Relaxed structures from a DFT study of interstitial H in amorphous Sn-Zn oxide (Sn:Zn = 1:1)

They can include metastable forms and reference structures, such as a clean host or a free molecule. Learned potentials proposed many of the starting structures, and made any amorphous part.

A periodic cell (HO93Sn31Zn31, charge +1), relaxed in r2SCAN:
156
Lattice="12.3916 0 0 0 12.3916 0 0 0 12.3916" pbc="T T T"
Zn 2.236 12.117 0.028
O 8.899 4.608 0.143
O 2.215 5.446 0.335
O 12.147 7.08 0.423
Zn 4.189 5.527 0.581
O 3.783 11.031 0.566
Zn 0.642 9.505 0.836
O 8.546 10.129 0.809
Sn 7.912 12.086 0.763
O 5.751 8.967 0.857
O 0.534 11.703 0.883
O 7.755 1.821 0.964
Sn 12.196 2.878 1.037
O 1.777 2.361 1.191
O 7.324 6.993 1.232
Zn 5.922 2.658 1.303
O 10.404 2.16 1.446
O 2.509 8.761 1.578
O 4.518 1.446 1.893
Sn 8.177 5.278 1.908
O 10.025 6.223 1.896
O 6.382 11.628 1.914
O 6.376 4.413 1.996
Zn 1.688 4.914 2.14
Zn 9.858 9.716 2.086
O 4.388 6.536 2.3
O 11.738 9.064 2.286
Sn 4.468 11.802 2.263
Zn 11.754 6.964 2.509
Sn 6.07 7.866 2.633
O 8.897 12.319 2.599
O 12.313 3.982 2.732
Zn 0.713 12.229 2.681
Sn 8.895 1.952 2.829
O 2.66 12.312 2.93
Sn 2.867 2.019 2.983
O 3.141 4.013 3.106
O 1.236 6.542 3.078
O 7.736 8.937 3.14
O 8.849 3.936 3.236
Sn 2.862 7.736 3.285
Zn 5.212 5.017 3.441
O 4.556 8.792 3.589
O 6.973 1.689 3.745
O 0.974 1.619 3.798
Zn 7.018 12.104 3.755
O 10.082 10.147 4.008
O 6.55 6.466 4.07
O 10.375 1.692 4.234
O 5.079 11.365 4.163
O 12.26 11.477 4.201
Sn 12.024 9.425 4.284
Sn 12 2.991 4.532
O 1.663 9.048 4.49
O 11.65 7.371 4.59
Zn 10.318 12.146 4.617
O 3.854 1.766 4.781
Sn 8.34 9.582 4.88
Zn 8.759 4.2 5.125
Zn 3.072 4.444 5.081
Zn 0.891 6.276 5.121
O 3.024 6.536 5.052
O 5.055 4.128 5.18
Zn 5.026 9.692 5.202
Sn 5.84 2.291 5.326
O 7.977 11.472 5.32
Zn 0.896 0.253 5.45
O 1.079 4.237 5.445
Zn 3.839 12.3 5.353
O 10.709 4.201 5.583
O 6.695 8.849 5.82
O 8.644 6.006 5.866
Zn 10.335 6.937 5.882
O 7.626 2.978 6.08
Sn 6.888 6.867 6.078
O 2.283 11.513 6.079
O 5.6 0.468 6.334
O 0.016 1.805 6.265
O 9.532 8.76 6.259
O 12.166 9.617 6.348
Sn 1.797 9.598 6.516
O 3.812 9.083 6.619
O 10.689 11.93 6.634
O 5.258 6.177 6.907
Zn 1.44 3.133 7.135
Sn 3.397 6.93 7.065
O 1.447 7.513 7.07
Zn 7.093 11.751 7.088
O 2.888 4.909 7.393
Sn 10.511 10.081 7.483
O 9.716 2.294 7.576
Sn 10.607 4.143 7.583
Zn 4.799 4.383 7.552
O 11.061 6.116 7.62
O 5.656 2.728 7.681
Sn 11.24 1.057 7.832
Zn 4.578 1.117 7.872
O 2.801 2.013 7.981
Sn 7.687 2.614 8.075
O 7.366 7.277 8.113
O 8.642 10.756 8.078
O 0.663 0.256 8.35
O 8.71 4.542 8.35
O 6.077 10.266 8.262
O 12.127 3.191 8.486
O 2.143 9.906 8.502
O 7.577 0.664 8.561
Zn 9.234 6.557 8.558
Zn 0.269 6.839 8.562
Sn 4.147 9.923 8.73
H 0.422 11.783 8.736
O 4.179 7.786 8.844
O 9.674 8.416 8.825
Sn 7.657 9.133 8.885
O 3.952 12.069 9.005
O 11.59 10.216 9.15
Zn 2.611 4.39 9.431
O 10.556 0.236 9.606
Sn 2.272 0.915 9.614
O 4.535 4.939 9.554
O 1.431 5.85 9.807
O 7.2 2.963 10.043
Zn 0.994 9.709 10.029
Sn 8.585 12.068 10.002
Sn 5.419 6.74 10.061
O 12.223 7.85 10.199
O 10.023 5.804 10.321
O 1.84 2.843 10.389
O 9.898 2.955 10.503
Zn 11.96 3.236 10.476
Sn 8.54 4.436 10.498
O 6.729 8.289 10.534
O 8.657 10.075 10.54
Sn 10.553 8.975 10.561
Zn 5.636 3.823 10.749
O 4.418 10.011 10.706
O 1.181 11.806 10.683
O 6.846 5.536 10.796
Zn 4.95 11.925 11.027
O 3.461 0.877 11.336
O 6.918 12.113 11.313
Sn 1.274 6.78 11.545
O 1.902 8.763 11.544
Sn 11.661 12.138 11.522
O 4.276 7.088 11.694
O 12.102 1.666 11.76
O 9.535 0.105 11.889
O 9.496 7.853 11.918
O 11.477 10.157 11.881
Zn 2.968 2.737 12.047
O 11.877 4.399 12.131
Zn 9.423 2.176 12.157
Sn 10.512 5.993 12.305
Sn 7.615 8.587 12.331
O 4.639 3.672 12.359
Sn 3.844 9.008 12.386

A periodic cell (HO93Sn31Zn31, charge +1), relaxed in HSE06:
156
Lattice="12.3916 0 0 0 12.3916 0 0 0 12.3916" pbc="T T T"
Sn 3.849 9.005 0.008
Zn 2.241 12.083 0.009
O 8.885 4.62 0.126
O 2.204 5.484 0.343
O 12.127 7.073 0.406
Zn 4.175 5.538 0.58
O 3.775 11.01 0.595
Sn 7.91 12.087 0.749
Zn 0.635 9.516 0.841
O 8.527 10.123 0.801
O 5.754 8.938 0.866
O 0.534 11.693 0.876
O 7.755 1.815 0.969
Sn 12.186 2.884 1.042
O 1.763 2.39 1.204
Zn 5.92 2.67 1.294
O 7.346 6.994 1.264
O 10.402 2.168 1.45
O 2.523 8.741 1.58
O 4.505 1.464 1.888
Sn 8.185 5.261 1.894
O 10.024 6.2 1.88
O 6.373 11.655 1.888
O 6.389 4.418 2.005
Zn 1.685 4.909 2.145
Zn 9.845 9.743 2.096
O 4.394 6.531 2.312
O 11.733 9.069 2.294
Sn 4.471 11.831 2.252
Zn 11.748 6.975 2.501
Sn 6.073 7.861 2.647
O 8.891 12.318 2.574
O 12.309 3.959 2.744
Zn 0.728 12.225 2.678
Sn 8.896 1.943 2.822
O 2.669 12.332 2.92
Sn 2.861 2.027 2.988
O 3.127 4.007 3.121
O 1.238 6.546 3.073
O 8.833 3.923 3.228
O 7.72 8.949 3.158
Sn 2.865 7.728 3.285
Zn 5.234 5.026 3.459
O 4.556 8.763 3.6
Zn 7.016 12.1 3.739
O 0.981 1.618 3.811
O 6.99 1.684 3.76
O 10.085 10.142 4.018
O 6.545 6.485 4.091
O 5.07 11.353 4.135
O 10.38 1.684 4.214
O 12.263 11.462 4.189
Sn 12.027 9.418 4.289
Sn 12 2.977 4.537
O 1.656 9.031 4.497
O 11.649 7.373 4.589
Zn 10.334 12.144 4.625
O 3.874 1.761 4.76
Sn 8.345 9.583 4.886
Zn 8.752 4.196 5.122
Zn 3.072 4.446 5.09
Zn 0.895 6.268 5.103
O 3.009 6.537 5.058
O 5.06 4.108 5.184
Zn 5.029 9.678 5.196
Sn 5.848 2.283 5.325
O 7.965 11.459 5.308
Zn 3.837 12.298 5.323
Zn 0.889 0.236 5.451
O 1.07 4.218 5.455
O 10.703 4.171 5.59
O 6.709 8.851 5.82
O 8.634 6.008 5.866
Zn 10.333 6.933 5.884
O 7.622 2.969 6.091
Sn 6.894 6.882 6.087
O 2.286 11.497 6.066
O 5.601 0.477 6.329
O 12.388 1.788 6.266
O 9.545 8.766 6.252
O 12.174 9.623 6.345
Sn 1.803 9.591 6.518
O 3.81 9.079 6.622
O 10.689 11.923 6.643
O 5.261 6.192 6.886
Zn 1.418 3.109 7.14
Sn 3.405 6.935 7.062
O 1.47 7.527 7.094
Zn 7.1 11.753 7.088
O 2.9 4.927 7.397
Zn 4.812 4.395 7.548
Sn 10.51 10.078 7.478
O 9.716 2.29 7.59
Sn 10.601 4.133 7.578
O 11.059 6.098 7.619
O 5.664 2.733 7.697
Sn 11.229 1.05 7.832
Zn 4.571 1.124 7.863
O 2.79 1.993 7.976
Sn 7.688 2.609 8.077
O 7.373 7.298 8.109
O 8.641 10.739 8.061
O 8.723 4.531 8.349
O 6.074 10.255 8.283
O 0.649 0.278 8.367
O 12.111 3.194 8.486
O 2.159 9.907 8.5
O 7.605 0.663 8.566
Zn 9.235 6.558 8.559
Zn 0.267 6.837 8.569
Sn 4.151 9.915 8.742
O 4.207 7.789 8.836
O 9.67 8.419 8.83
H 0.414 11.808 8.753
Sn 7.663 9.139 8.893
O 3.958 12.069 9.011
O 11.577 10.215 9.137
Zn 2.614 4.419 9.443
O 10.557 0.235 9.607
Sn 2.276 0.919 9.615
O 4.54 4.971 9.552
O 1.415 5.86 9.836
O 7.205 2.979 10.03
Zn 0.99 9.704 10.018
Sn 8.598 12.067 10.003
Sn 5.423 6.757 10.07
O 12.22 7.872 10.199
O 10.014 5.802 10.329
O 1.866 2.835 10.38
O 9.887 2.961 10.513
Zn 11.939 3.23 10.483
Sn 8.542 4.437 10.489
O 6.748 8.293 10.547
O 8.672 10.092 10.52
Sn 10.548 8.985 10.555
Zn 5.637 3.847 10.734
O 4.406 10.008 10.716
O 1.172 11.822 10.673
O 6.856 5.549 10.763
Zn 4.963 11.926 10.988
O 3.457 0.86 11.331
O 6.935 12.123 11.301
Sn 11.663 12.144 11.517
Sn 1.265 6.799 11.555
O 1.903 8.761 11.556
O 4.292 7.103 11.695
O 12.093 1.662 11.777
O 9.537 0.102 11.884
O 9.491 7.86 11.906
O 11.472 10.174 11.856
Zn 2.975 2.713 12.056
O 11.857 4.393 12.146
Zn 9.423 2.169 12.162
O 4.641 3.68 12.346
Sn 10.502 5.992 12.298
Sn 7.615 8.566 12.35

A periodic cell (O93Sn31Zn31), relaxed in r2SCAN:
155
Lattice="12.3916 0 0 0 12.3916 0 0 0 12.3916" pbc="T T T"
Zn 2.218 12.135 0.027
O 8.898 4.594 0.13
O 2.199 5.453 0.322
O 12.153 7.056 0.437
Zn 4.168 5.519 0.553
O 3.762 11.029 0.553
O 5.741 8.96 0.812
Zn 0.632 9.515 0.805
O 8.532 10.123 0.81
Sn 7.891 12.079 0.751
O 7.743 1.813 0.949
O 0.517 11.692 0.896
Sn 12.196 2.856 1.02
O 1.779 2.34 1.18
O 7.328 6.997 1.208
Zn 5.916 2.652 1.29
O 10.396 2.155 1.436
O 2.496 8.733 1.538
O 4.515 1.436 1.879
Sn 8.173 5.275 1.888
O 10.024 6.202 1.888
O 6.369 11.609 1.903
O 6.37 4.413 1.967
Zn 1.684 4.909 2.127
Zn 9.88 9.738 2.054
O 4.387 6.533 2.269
O 11.742 9.07 2.275
Sn 4.46 11.789 2.252
Zn 11.757 6.961 2.494
Sn 6.067 7.87 2.594
O 8.88 12.308 2.582
O 12.317 3.963 2.712
Zn 0.711 12.221 2.693
Sn 8.891 1.94 2.815
O 2.662 12.301 2.929
Sn 2.871 2.013 2.983
O 3.142 4.008 3.102
O 1.237 6.532 3.077
O 7.718 8.945 3.131
O 8.827 3.923 3.219
Sn 2.862 7.729 3.258
Zn 5.205 5.011 3.416
O 4.549 8.811 3.534
O 6.966 1.674 3.728
Zn 7.02 12.09 3.744
O 0.984 1.61 3.791
O 6.54 6.471 4.035
O 10.084 10.152 3.991
O 10.377 1.678 4.211
O 5.083 11.364 4.155
O 12.268 11.475 4.224
Sn 12.023 9.421 4.275
Sn 12.01 2.984 4.52
O 1.665 9.048 4.465
O 11.648 7.369 4.567
Zn 10.333 12.149 4.646
O 3.867 1.763 4.779
Sn 8.349 9.576 4.865
O 3.06 6.54 5.015
Zn 8.769 4.181 5.111
Zn 3.09 4.438 5.095
Zn 0.904 6.273 5.124
O 5.098 4.112 5.152
Zn 5.032 9.677 5.165
Sn 5.869 2.277 5.335
O 7.983 11.464 5.316
O 1.086 4.234 5.427
Zn 3.853 12.299 5.358
Zn 0.896 0.258 5.496
O 10.711 4.195 5.56
O 8.644 5.996 5.813
O 6.7 8.842 5.802
Zn 10.34 6.925 5.865
Sn 6.892 6.856 6.043
O 7.712 2.882 6.055
O 2.295 11.504 6.066
O -0.001 1.829 6.244
O 9.54 8.754 6.247
O 5.602 0.454 6.341
O 12.173 9.59 6.34
Sn 1.803 9.59 6.496
O 3.823 9.071 6.58
O 10.705 11.896 6.648
O 5.273 6.16 6.875
Sn 3.415 6.925 7.035
O 1.452 7.484 7.019
Zn 1.431 3.086 7.139
Zn 7.099 11.728 7.084
O 2.924 4.917 7.331
Zn 4.815 4.364 7.543
Sn 10.53 10.051 7.495
O 9.821 2.246 7.639
O 5.726 2.73 7.638
Sn 10.655 4.122 7.561
O 11.059 6.119 7.589
Sn 11.327 0.962 7.888
Zn 4.606 1.14 7.895
O 2.911 2.157 8.056
Sn 7.759 2.576 8.06
O 7.382 7.245 8.071
O 8.655 10.725 8.088
O 6.095 10.248 8.246
O 8.741 4.501 8.317
O 0.73 0.414 8.354
O 12.231 3.372 8.486
Zn 9.245 6.522 8.53
Zn 0.292 6.808 8.546
O 2.174 9.832 8.474
O 7.593 0.635 8.555
Sn 4.163 9.917 8.703
O 4.217 7.777 8.805
O 9.655 8.381 8.826
Sn 7.659 9.09 8.866
O 3.945 12.06 8.971
O 11.585 10.096 9.172
Zn 2.604 4.339 9.381
O 4.538 4.906 9.53
O 10.545 0.13 9.628
Sn 2.208 0.925 9.569
O 1.548 5.899 9.763
O 7.217 2.935 10.023
Sn 5.403 6.707 10.047
Zn 1.014 9.891 9.985
Sn 8.569 12.013 10.004
O 12.159 7.696 10.226
O 10 5.789 10.313
O 1.796 2.855 10.412
O 9.921 2.941 10.492
Zn 12.009 3.234 10.456
Sn 8.548 4.41 10.486
O 6.719 8.245 10.506
Sn 10.57 8.91 10.561
O 8.619 10.019 10.553
Zn 5.643 3.793 10.726
O 4.419 10.009 10.681
O 1.176 11.785 10.719
O 6.839 5.502 10.771
Zn 4.917 11.936 10.985
O 3.433 0.878 11.291
O 6.893 12.09 11.298
Sn 1.266 6.793 11.509
O 1.865 8.795 11.492
Sn 11.648 12.11 11.49
O 4.25 7.082 11.665
O 12.077 1.641 11.752
O 9.507 0.088 11.888
O 9.493 7.83 11.928
O 11.438 10.136 11.89
Zn 2.959 2.73 12.023
Zn 9.438 2.148 12.136
O 11.878 4.383 12.122
O 4.635 3.662 12.336
Sn 10.521 5.975 12.294
Sn 7.617 8.594 12.292
Sn 3.821 9.01 12.349

A periodic cell (HO93Sn31Zn31, net moment 1 μB), relaxed in r2SCAN:
156
Lattice="12.3916 0 0 0 12.3916 0 0 0 12.3916" pbc="T T T"
O 8.921 4.574 0.135
O 2.212 5.46 0.347
O 12.168 7.054 0.479
Zn 4.183 5.533 0.564
O 3.761 11.018 0.575
O 5.751 8.968 0.824
Zn 0.619 9.514 0.787
O 8.531 10.144 0.817
O 0.544 11.663 0.845
Sn 7.897 12.099 0.778
O 7.75 1.822 0.975
Sn 12.191 2.912 1.017
O 1.781 2.409 1.234
O 7.33 6.993 1.207
Zn 5.93 2.659 1.332
O 10.401 2.184 1.453
O 2.502 8.701 1.538
O 4.506 1.448 1.897
Sn 8.193 5.274 1.884
O 10.033 6.199 1.872
O 6.369 11.63 1.931
O 6.393 4.417 2.008
Zn 9.862 9.696 2.054
Zn 1.703 4.899 2.153
O 4.394 6.527 2.282
O 11.735 9.08 2.255
Sn 4.448 11.802 2.264
Zn 11.767 6.94 2.499
Sn 6.065 7.862 2.595
Zn 0.716 12.21 2.641
O 8.893 12.332 2.617
O 12.315 3.975 2.74
Sn 8.901 1.965 2.834
O 2.647 12.316 2.947
Sn 2.869 2.024 3.014
O 3.164 4.016 3.146
O 1.248 6.522 3.1
O 7.73 8.925 3.122
O 8.84 3.94 3.247
Sn 2.87 7.716 3.27
Zn 5.211 5.005 3.447
O 4.548 8.817 3.529
O 6.959 1.696 3.744
O 0.979 1.616 3.838
Zn 6.994 12.117 3.763
O 10.07 10.14 3.986
O 6.51 6.485 4.054
O 10.387 1.689 4.239
Sn 12.017 9.423 4.25
O 5.045 11.375 4.172
O 12.254 11.485 4.174
O 11.635 7.372 4.538
O 1.66 9.053 4.457
Sn 12.011 2.998 4.559
Zn 10.304 12.134 4.559
O 3.865 1.757 4.802
Sn 8.323 9.583 4.857
O 3.065 6.537 5.04
Zn 8.752 4.164 5.145
Zn 3.088 4.435 5.133
Zn 0.897 6.28 5.141
O 5.112 4.102 5.194
Zn 5.004 9.678 5.168
O 7.961 11.469 5.308
Zn 0.88 0.282 5.428
Sn 5.866 2.26 5.369
O 1.078 4.243 5.448
Zn 3.817 12.3 5.391
O 10.701 4.197 5.585
O 8.601 5.981 5.819
Zn 10.302 6.912 5.804
O 6.676 8.857 5.802
Sn 6.865 6.87 6.048
O 7.731 2.828 6.086
O 2.237 11.505 6.103
O 9.494 8.721 6.223
O 0.003 1.813 6.343
O 12.146 9.586 6.306
O 5.583 0.433 6.362
Sn 1.772 9.544 6.496
O 3.797 9.074 6.583
O 10.637 11.839 6.608
O 5.253 6.165 6.88
O 1.427 7.456 7.022
Sn 3.394 6.917 7.07
Zn 7.091 11.721 7.089
Zn 1.378 3.196 7.26
O 2.936 4.883 7.364
Zn 4.849 4.366 7.538
Sn 10.489 9.979 7.48
Sn 10.677 4.188 7.589
O 10.959 6.216 7.551
H 0.689 12.01 7.613
O 9.899 2.291 7.726
O 5.716 2.704 7.666
Sn 11.266 0.852 7.865
Zn 4.575 1.118 7.911
O 2.78 1.948 7.945
Sn 7.777 2.575 8.088
O 7.336 7.251 8.087
O 8.623 10.693 8.062
O 8.727 4.498 8.322
O 6.069 10.263 8.262
O 0.007 4.056 8.524
Zn 9.191 6.532 8.516
O 2.156 9.852 8.463
O 7.628 0.63 8.551
Zn 0.237 6.64 8.585
Sn 4.143 9.926 8.716
O 4.233 7.793 8.807
O 9.617 8.39 8.832
Sn 7.625 9.096 8.875
O 3.951 12.064 9.034
O 0.255 1.455 9.119
O 11.631 10.004 9.102
Zn 2.64 4.484 9.451
O 4.594 4.917 9.523
Sn 2.184 1.038 9.649
O 10.491 12.358 9.595
O 1.741 6.123 9.759
O 7.231 2.922 10.048
Zn 1.018 9.841 9.992
Sn 8.526 11.996 10.038
Sn 5.422 6.717 10.052
Zn 12.056 3.126 10.341
O 9.961 5.814 10.309
O 12.098 7.594 10.274
O 9.951 2.932 10.49
O 1.976 2.983 10.455
Sn 8.563 4.402 10.493
O 6.711 8.253 10.524
Sn 10.571 8.895 10.546
O 8.591 10.012 10.563
O 1.174 11.799 10.597
O 4.397 10.002 10.697
Zn 5.668 3.809 10.751
O 6.861 5.508 10.788
Zn 4.9 11.937 10.977
O 3.409 0.886 11.347
O 6.871 12.098 11.329
Sn 11.649 12.143 11.424
Sn 1.277 6.81 11.547
O 1.836 8.825 11.518
O 4.262 7.087 11.674
O 12.127 1.64 11.81
O 11.457 10.164 11.815
O 9.499 0.117 11.889
O 9.508 7.853 11.952
Zn 3.005 2.757 12.113
O 11.896 4.394 12.072
Zn 9.454 2.172 12.151
Sn 10.544 5.982 12.271
Sn 7.624 8.604 12.3
O 4.685 3.681 12.373
Sn 3.829 9.004 12.368
Zn 2.218 12.083 12.371

A periodic cell (HO93Sn31Zn31, net moment 1 μB), relaxed in HSE06:
156
Lattice="12.3916 0 0 0 12.3916 0 0 0 12.3916" pbc="T T T"
Sn 3.893 8.994 0.01
O 8.906 4.614 0.099
O 2.225 5.458 0.37
O 12.155 7.026 0.401
Zn 4.194 5.496 0.614
O 3.807 11.008 0.589
Sn 7.878 12.133 0.747
O 8.54 10.172 0.814
O 5.774 8.935 0.855
O 7.71 1.844 1.004
Sn 12.179 2.784 1.01
Zn 0.899 9.539 1.003
O 0.79 11.464 1.051
O 1.753 2.29 1.217
Zn 5.902 2.658 1.317
O 7.371 7.007 1.256
O 10.354 2.209 1.424
O 2.634 8.666 1.612
O 4.475 1.439 1.9
Sn 8.199 5.264 1.86
O 10.055 6.169 1.857
Zn 10.091 9.883 1.855
O 6.38 11.666 1.909
O 6.392 4.434 1.976
Zn 1.644 4.864 2.149
O 4.418 6.492 2.332
O 11.832 9.05 2.27
Sn 4.478 11.804 2.262
Zn 11.762 6.973 2.488
Sn 6.062 7.844 2.638
O 8.909 12.355 2.578
O 12.323 3.871 2.725
Sn 8.877 1.976 2.807
Zn 0.834 12.111 2.77
Sn 2.853 2.004 3.024
O 3.116 3.978 3.106
O 1.246 6.511 3.09
O 7.593 9.012 3.141
O 2.758 12.296 3.134
O 8.812 3.946 3.231
Sn 2.888 7.662 3.327
Zn 5.291 5.014 3.477
O 4.552 8.722 3.633
Zn 7.016 12.112 3.741
O 6.973 1.696 3.779
O 0.994 1.575 3.89
O 10.079 10.098 3.875
O 6.563 6.488 4.093
O 5.104 11.32 4.149
O 10.377 1.699 4.208
O 12.235 11.439 4.243
Sn 11.988 9.394 4.3
O 1.634 9.003 4.493
Zn 10.262 12.122 4.509
Sn 12.006 2.965 4.552
O 11.641 7.356 4.559
O 3.863 1.798 4.811
Sn 8.359 9.581 4.812
Zn 8.774 4.191 5.13
Zn 3.086 4.397 5.079
Zn 0.891 6.248 5.133
O 3.034 6.49 5.071
O 5.083 4.109 5.183
Zn 5.054 9.653 5.208
O 8.03 11.469 5.259
Zn 3.807 12.294 5.254
Sn 5.844 2.274 5.362
O 1.086 4.206 5.438
Zn 0.84 0.23 5.499
O 10.724 4.193 5.591
O 8.637 6.004 5.837
O 6.745 8.863 5.835
Zn 10.319 6.955 5.859
O 7.652 2.943 6.095
Sn 6.911 6.888 6.081
O 2.282 11.447 6.083
O 9.563 8.788 6.188
O 5.576 0.446 6.319
O 12.358 1.802 6.354
O 12.145 9.562 6.377
Sn 1.777 9.511 6.508
O 3.799 9.028 6.605
O 10.657 11.866 6.574
O 5.29 6.182 6.9
Zn 7.089 11.726 7.021
Sn 3.419 6.906 7.075
O 1.458 7.452 7.057
Zn 1.383 3.192 7.223
O 2.924 4.903 7.423
H 1.087 12.007 7.362
Sn 10.469 10.064 7.507
O 9.786 2.353 7.638
Sn 10.646 4.215 7.589
Zn 4.833 4.389 7.574
O 11.012 6.22 7.599
O 5.657 2.709 7.67
Sn 11.147 0.947 7.782
Zn 4.539 1.081 7.863
O 2.707 1.886 7.93
O 8.56 10.692 7.992
Sn 7.714 2.608 8.068
O 7.43 7.297 8.091
O 8.734 4.558 8.339
O 6.03 10.237 8.273
O 7.487 0.661 8.505
O 12.312 3.774 8.492
O 2.149 9.799 8.476
Zn 9.269 6.619 8.579
Zn 0.236 6.842 8.605
Sn 4.124 9.897 8.736
O 4.227 7.758 8.839
O 9.702 8.5 8.854
Sn 7.617 9.129 8.882
O 3.905 12.036 9.014
O 0.141 1.031 9.193
O 11.541 10.368 9.181
O 10.193 0.168 9.437
Zn 2.6 4.487 9.477
Sn 2.18 0.943 9.617
O 4.559 4.939 9.573
O 1.521 6.022 9.844
O 7.26 2.947 10.026
Zn 1.014 9.71 10.018
Sn 8.324 12.068 10.031
Sn 5.422 6.724 10.101
O 12.223 7.985 10.21
O 10.022 5.853 10.333
O 1.903 2.912 10.407
Zn 12.077 3.145 10.399
O 9.985 3.005 10.468
Sn 8.59 4.434 10.459
O 8.517 10.091 10.518
O 6.748 8.235 10.555
Sn 10.545 9.08 10.606
O 1.272 11.682 10.616
Zn 5.679 3.813 10.747
O 6.874 5.503 10.749
O 4.388 9.963 10.704
Sn 11.66 12.186 10.836
Zn 4.823 11.905 11.012
O 3.368 0.871 11.324
O 6.736 12.117 11.343
Sn 1.333 6.827 11.606
O 1.925 8.777 11.62
O 4.285 7.069 11.718
O 9.299 0.199 11.768
O 12.053 1.516 11.783
O 11.286 10.464 11.823
O 9.538 7.913 11.942
Zn 9.493 2.137 12.085
Zn 2.972 2.714 12.081
O 11.895 4.322 12.14
O 4.658 3.65 12.349
Sn 10.555 5.937 12.286
Sn 7.647 8.605 12.348
Zn 2.193 12.083 12.383

A periodic cell (HO93Sn31Zn31, charge -1), relaxed in r2SCAN:
156
Lattice="12.3916 0 0 0 12.3916 0 0 0 12.3916" pbc="T T T"
O 8.925 4.57 0.138
O 2.214 5.475 0.352
O 12.189 7.046 0.522
Zn 4.186 5.54 0.556
O 3.737 11.008 0.569
O 5.754 8.968 0.811
Zn 0.59 9.495 0.774
O 8.528 10.147 0.829
O 0.536 11.652 0.846
Sn 7.892 12.099 0.769
O 7.747 1.821 0.976
Sn 12.195 2.916 1.027
O 1.793 2.438 1.244
O 7.34 6.999 1.197
Zn 5.943 2.666 1.339
O 10.397 2.198 1.466
O 2.494 8.671 1.51
O 4.509 1.456 1.878
Sn 8.205 5.277 1.882
O 10.041 6.193 1.865
O 6.359 11.629 1.907
O 6.405 4.423 2.009
Zn 9.818 9.68 2.099
Zn 1.708 4.908 2.158
Sn 4.442 11.804 2.243
O 4.4 6.53 2.27
O 11.714 9.094 2.258
Zn 11.764 6.939 2.516
Sn 6.074 7.865 2.58
Zn 0.712 12.22 2.646
O 8.875 12.332 2.616
O 12.32 3.988 2.738
Sn 8.905 1.961 2.85
O 2.645 12.329 2.91
Sn 2.88 2.03 3.014
O 3.184 4.025 3.14
O 1.252 6.524 3.119
O 7.762 8.905 3.124
O 8.836 3.939 3.251
Sn 2.874 7.717 3.261
Zn 5.215 5.004 3.439
O 4.552 8.828 3.501
O 6.957 1.698 3.741
Zn 6.986 12.116 3.747
O 0.991 1.623 3.82
O 6.503 6.486 4.039
O 10.066 10.158 4.01
O 5.048 11.372 4.143
O 10.406 1.693 4.23
Sn 12.019 9.441 4.245
O 12.271 11.502 4.192
O 1.659 9.049 4.444
O 11.618 7.391 4.537
Sn 12.036 3.004 4.563
Zn 10.334 12.152 4.613
O 3.881 1.756 4.793
Sn 8.32 9.58 4.872
O 3.102 6.547 5.026
Zn 3.099 4.462 5.12
O 5.135 4.099 5.19
Zn 8.764 4.158 5.151
Zn 0.898 6.318 5.164
Zn 5 9.679 5.151
O 7.872 11.436 5.315
Sn 5.883 2.255 5.387
O 1.093 4.285 5.426
Zn 3.854 12.296 5.389
Zn 0.93 0.297 5.465
O 10.709 4.191 5.577
O 8.59 5.979 5.799
Zn 10.293 6.922 5.813
O 6.664 8.832 5.782
Sn 6.851 6.854 6.038
O 2.287 11.488 6.049
O 7.774 2.786 6.082
O 0.062 1.871 6.324
O 9.481 8.729 6.253
O 12.15 9.617 6.292
O 5.581 0.43 6.369
Sn 1.776 9.57 6.488
O 3.801 9.066 6.567
O 10.45 11.857 6.586
O 5.239 6.155 6.87
O 1.421 7.45 6.991
Sn 3.389 6.929 7.064
Zn 7.084 11.703 7.109
Zn 1.39 3.255 7.263
O 2.94 4.881 7.361
Zn 4.858 4.355 7.528
O 10.913 6.192 7.534
Sn 10.497 10.02 7.467
O 5.739 2.696 7.644
Sn 10.703 4.137 7.581
H 0.376 11.989 7.709
O 9.997 2.227 7.76
Sn 11.425 0.751 7.868
Zn 4.564 1.121 7.926
O 2.766 1.948 7.968
Sn 7.835 2.536 8.084
O 7.32 7.214 8.086
O 8.627 10.683 8.124
O 6.094 10.219 8.24
O 8.744 4.444 8.311
O 0.052 4.238 8.514
Zn 9.179 6.495 8.501
O 2.181 9.841 8.453
O 7.634 0.611 8.564
Zn 0.21 6.497 8.611
Sn 4.164 9.93 8.702
O 4.252 7.796 8.791
O 9.592 8.354 8.845
Sn 7.636 9.06 8.881
O 4.033 12.033 9.024
O 11.656 9.865 9.078
O 0.197 1.696 9.197
Zn 2.653 4.538 9.464
O 4.611 4.917 9.503
O 10.537 12.286 9.619
Sn 2.087 1.16 9.688
O 1.812 6.207 9.755
O 7.213 2.911 10.03
Sn 5.423 6.714 10.04
Zn 1.036 9.935 9.963
Sn 8.559 11.958 10.027
O 9.915 5.789 10.307
O 12.011 7.416 10.341
Zn 11.96 3.173 10.364
O 9.912 2.913 10.509
O 2.047 3.067 10.507
Sn 8.531 4.386 10.504
O 6.71 8.236 10.523
Sn 10.586 8.847 10.533
O 8.591 9.976 10.596
O 1.134 11.859 10.573
Zn 5.654 3.797 10.737
O 4.405 9.992 10.691
O 6.843 5.499 10.806
Zn 4.907 11.95 10.911
O 3.384 0.885 11.326
O 6.885 12.087 11.312
O 1.806 8.852 11.491
Sn 11.624 12.141 11.463
Sn 1.28 6.827 11.552
O 4.257 7.089 11.661
O 11.479 10.139 11.782
O 9.503 0.113 11.901
O 12.136 1.63 11.857
O 9.517 7.845 11.965
Zn 3.041 2.753 12.148
O 11.889 4.393 12.062
Zn 9.433 2.178 12.179
Sn 10.558 6 12.251
Sn 7.635 8.616 12.286
O 4.71 3.691 12.381
Sn 3.825 9.005 12.353
Zn 2.206 12.077 12.353
